compound	space group	theory	remark	result
Co7Ti4Si4	P-4m2	DFT-r2SCAN	the magnetic order is undecided	magnetic moment per atom 0.34 μB/atom
In2SbAs	P41212	r2SCAN+rVV10	-	crystallographic density Dx 5.37 g/cm^3; formation energy with respect to competing phases 89 meV per atom; crystal binding energy relative to isolated atoms 2.98 eV per atom